According to r²SCAN, an In atom (bonded to 5 O; 3.95 Å from the defect) at interstitial H (charge +1; as a hydroxyl; nearest metals Ga at 2.4 Å, Ga at 2.4 Å, In at 2.8 Å, In at 2.9 Å and Ga at 3.0 Å) in amorphous indium gallium oxide with an atomic In:Ga ratio of 1:1 (remark: not checked against measurements; a learned potential made the glass; includes a lasting rearrangement of the glass; without the cell's charged background, about 0.2 eV higher per unit of positive charge; with the core hole its sign may differ) has an In 1s XPS binding energy shift (initial-state approximation) referenced to the mean of all In sites in the defect-free film of 0.49 eV and a ΔEB(In 1s, initial state) with respect to the same site in the defect-free cell of 0.13 eV.
At the RPBE ΔSCF on r2SCAN+rVV10 geometries level, an O atom (in C4H10AlO; bonded to C and Al, and to Ir of the surface) of the adsorbed product of the step AlMe2(OiPr) → AlMe(OiPr)* + Me* on pristine Ir(111) (0.98 nm⁻² coverage) (remark: not checked against measurements; the product may have lower forms) shows a core-level O 1s binding-energy shift (relative to O bonded to C and Al in gaseous AlMe2(OiPr), after adding the adsorbate-free surface's work function) of -0.38 eV.
At the ωB97M-V/SMD//B3LYP-D4 level, the aqueous cleavage of the Si-O bond of Si(OSiH3)2(O⁻)-OSiH3 (a cluster model of SiO2 in an alkali) by water (in neat water with 3 additional explicit waters, associative route) (remark: this method missed its lab check) shows a Gibbs energy of activation at 25 °C taken as the largest increase from the reactants or any preceding minimum of 68.5 kJ mol⁻¹ and a log10 of the pseudo-first-order Eyring rate constant per bond in s⁻¹ at 25 °C in pure water of 0.8.
According to HSE06 on r2SCAN geometries, an In atom (bonded to 5 O; 2.48 Å from the defect) at interstitial H (charge -1; as a hydroxyl; nearest metals Zn at 2.3 Å, Zn at 2.4 Å, In at 2.5 Å, Zn at 2.7 Å and Ga at 2.8 Å) in amorphous In-Ga-Zn oxide (In:Ga:Zn = 5:1:3) (remark: such values missed their lab check, which had only other elements; a learned potential made the glass; the structure isn't a minimum in HSE06; it may ionize in a larger cell; metals trap two of the electrons, and in HSE06 such forms are almost never as stable as charge +1; includes a lasting rearrangement of the glass) has a C_Q(¹¹⁵In) of -224 MHz.
According to RPBE//r2SCAN+rVV10, the reaction N-H* + SiH2(NEt2)2 → N-SiH2(NEt2)* + HNEt2 (first ligand exchange) on (101)-oriented alpha-cristobalite SiO2 with a surface concentration of 4.9 NH2/nm2 (1.63 nm² surface cell) (remark: r2SCAN+rVV10 missed its lab check on barriers; the surface is metastable, as it has a lower form) has a barrier height ΔE‡ referenced to the adsorbed reactant state of 1.35 eV, a TS energy relative to isolated reactants of 1.99 eV, an activation energy of the back reaction from an intermediate of 1.62 eV and an overall ΔE‡ including the desorption step (greatest rise from any state to any that follows it) of 1.99 eV.
At the HSE06-D3(BJ)//r2SCAN+rVV10 level, the ligand transfer F* + HCOOH → HCOO* + HF, which hands HCOO to a top Al atom (originally bonded to 2 O and 2 F) on a-Al2O3 surface, F surface density 7.2 nm⁻² (surface unit cell of 1.11 nm²) (remark: not checked against measurements; one patch of a glass that a learned potential made; the ligand ends on another atom; the surface is metastable, as it has a lower form) shows a ΔE_rxn from the most strongly bound state found to the separated products of 1.25 eV.
At the RPBE//rev-vdW-DF2 level, the surface reaction SiH3CH3(a) → CH3(a) + SiH3(a) on Si-terminated NbSi2(10-12) with I preadsorbed at 5.2 atoms nm⁻² (1.53 nm² surface supercell) (remark: not checked against measurements; the surface itself rearranges; an adsorbed state may be short-lived; the layer rearranges into a higher form than its reference, and a lower one may exist) shows a reaction energy at infinite separation of the adsorbed species of -0.41 eV.
At the HSE level, S on C's site next to Ti on Si's site in 4H-SiC (P63mc) (4H polytype, charge 0, spin 1, on the quasi-cubic site of C and the quasi-cubic site of Si, about C3v symmetry, nucleus: Si with 4 C at 1.83 to 1.94 Å, 2.71 Å from the atom with the most spin, mean of 3 alike) shows a Voronoi atomic spin population ρ of 0.031 electrons, a PAW-sphere s spin population of the atom of 0.002 electrons, a p-orbital spin population in the atom's PAW sphere of -0.001 electrons and an atomic d spin population ρd (PAW sphere) of 0.011 electrons.